When Ir4GeSi3 [R3] is calculated with GGA-PBE, the density is 13.82 g cm⁻³, the average nearest-neighbor distance is 2.495 angstrom, the a is 6.778 angstrom, the unit-cell edge length c is 8.388 angstrom and the average nearest-neighbor distance at the 13-coordinate Ir site is 2.771 angstrom.

When YAlN2 [P3m1] is calculated with GGA-PBEsol, the density is 4.241 g cm⁻³, the average nearest-neighbor distance is 1.977 angstrom, the a is 3.459 angstrom, the unit-cell edge length c is 5.436 angstrom and the average nearest-neighbor distance at the 4-coordinate Y site is 2.186 angstrom.

We ran GGA-PBE on SrAl2HfO6 [R32] and found that its density is 6.595 g cm⁻³, its average nearest-neighbor distance is 1.972 angstrom, its a is 5.302 angstrom, its unit-cell edge length c is 12.91 angstrom and its average nearest-neighbor distance at the 3-coordinate Hf site is 2.054 angstrom.

We ran GGA-PBEsol on L11 CuPt [R-3m] and found that its density is 16.02 g cm⁻³, its average nearest-neighbor distance is 2.636 angstrom, its a is 2.697 angstrom, its unit-cell edge length c is 12.76 angstrom and its average nearest-neighbor distance at the 12-coordinate Cu site is 2.667 angstrom. Measurements on it find a = 2.7, c = 12.9 Å (L1_1 (rhombohedral, ordered)). Measurements on CuPt (rhombohedral mineral, R-3m) find a density of 15.63 g/cm³ (calculated from X-ray cell).